Calculated properties

We ran r²SCAN on VCoRh2 [P4/mmm] and found that its electrons per atom (filled shells, V 3d) is 3.8, its band centre from the Fermi level (filled shells, V 3d) is -2.52 eV, its electrons per atom (filled shells, Co 3d) is 7.6, its band centre from the Fermi level (filled shells, Co 3d) is -2.88 eV, its electrons per atom (filled shells, Rh 4d) is 8.3 and its band centre from the Fermi level (filled shells, Rh 4d) is -3.21 eV.

We ran r2SCAN+rVV10 on CsPbPS4 [Pnma, #62] and found that its electrons per atom (filled shells, Cs 5p) is 6.0, its band centre from the valence band top (filled shells, Cs 5p) is -7.49 eV, its electrons per atom (filled shells, Pb 6s) is 2.0, its band centre from the valence band top (filled shells, Pb 6s) is -6.45 eV, its electrons per atom (filled shells, Pb 6p) is 1.4 and its electrons per atom (filled shells, P 3p) is 2.8.

We ran r2SCAN+U on cobalt metastannate (CoSnO3) [R3c, #161] and found that its electrons per atom (filled shells, Co 3d) is 7.2, its band centre from the valence band top (filled shells, Co 3d) is -2.51 eV, its electrons per atom (filled shells, Sn 5s) is 0.6, its band centre from the valence band top (filled shells, Sn 5s) is -7.22 eV, its electrons per atom (filled shells, Sn 5p) is 0.9 and its band centre from the valence band top (filled shells, Sn 5p) is -4.85 eV.

We ran r2SCAN+rVV10 on BaGaSb3 [Cc, #9] and found that its electrons per atom (filled shells, Ba 5p) is 6.0, its band centre from the valence band top (filled shells, Ba 5p) is -13.60 eV, its electrons per atom (filled shells, Ga 4s) is 1.2, its band centre from the valence band top (filled shells, Ga 4s) is -6.58 eV, its electrons per atom (filled shells, Ga 4p) is 2.1 and its electrons per atom (filled shells, Sb 5s) is 1.7.

When BaInCrF6 [P3m1, #156] is calculated with r2SCAN+U, the electrons per atom (filled shells, Ba 5p) is 5.9, the band centre from the valence band top (filled shells, Ba 5p) is -11.78 eV, the electrons per atom (filled shells, In 5s) is 1.9, the band centre from the valence band top (filled shells, In 5s) is -1.31 eV, the electrons per atom (filled shells, In 5p) is 0.5 and the band centre from the valence band top (filled shells, In 5p) is -4.73 eV.

We ran r²SCAN on CaCo3 [R-3m, #166] and found that its electrons per atom (filled shells, Co 3d) is 7.8 and its band centre from the Fermi level (filled shells, Co 3d) is -2.55 eV.

When Y2IrPd3Ge4 [P4mm, #99] is calculated with r²SCAN, the electrons per atom (filled shells, Ge 4s) is 1.4, the band centre from the Fermi level (filled shells, Ge 4s) is -9.34 eV, the electrons per atom (filled shells, Ge 4p) is 2.9 and the band centre from the Fermi level (filled shells, Ge 4p) is -3.65 eV.

We ran r²SCAN on Ag4Au5In [P4/mmm, #123] and found that its electrons per atom (filled shells, In 5p) is 2.3 and its band centre from the Fermi level (filled shells, In 5p) is -4.28 eV.

When NaSnS2 [R-3m, #166] is calculated with r²SCAN, the electrons per atom (filled shells, Sn 5s) is 1.6, the band centre from the Fermi level (filled shells, Sn 5s) is -6.53 eV, the electrons per atom (filled shells, Sn 5p) is 1.8, the electrons per atom (filled shells, S 3p) is 4.8 and the band centre from the Fermi level (filled shells, S 3p) is -3.44 eV.

We ran r²SCAN on Hf3Fe2Ru [P4/mmm] and found that its electrons per atom (filled shells, Hf 5d) is 3.0, its band centre from the Fermi level (filled shells, Hf 5d) is -2.48 eV, its electrons per atom (filled shells, Fe 3d) is 6.9, its band centre from the Fermi level (filled shells, Fe 3d) is -1.56 eV, its electrons per atom (filled shells, Ru 4d) is 7.4 and its band centre from the Fermi level (filled shells, Ru 4d) is -2.70 eV.

We ran r²SCAN on ZrIr2Zn [P4/mmm] and found that its electrons per atom (filled shells, Zr 4d) is 3.1, its band centre from the Fermi level (filled shells, Zr 4d) is -3.72 eV, its electrons per atom (filled shells, Ir 5d) is 8.2, its band centre from the Fermi level (filled shells, Ir 5d) is -3.06 eV, its electrons per atom (filled shells, Zn 3d) is 9.9 and its band centre from the Fermi level (filled shells, Zn 3d) is -7.48 eV.

When SrLaAsO [Pmc21] is calculated with r2SCAN+rVV10, the electrons per atom (filled shells, La 5d) is 1.6, the band centre from the valence band top (filled shells, La 5d) is -2.61 eV, the electrons per atom (filled shells, La 4f) is 0.2, the band centre from the valence band top (filled shells, La 4f) is -2.09 eV, the electrons per atom (filled shells, As 4s) is 1.6 and the band centre from the valence band top (filled shells, As 4s) is -9.35 eV.